Computed values

formula; system; method; remark; closest C(ads)–Ru(surf) contact [angstrom]
C adatom on Ru(101̄5) already carrying 14.8 O atoms/nm²; 1.35 nm² surface supercell; rev-vdW-DF2; "the surface itself rearranges; the layer rearranges into a higher form than its reference, and a lower one may exist; the search may have missed a lower arrangement of the layer"; 2.03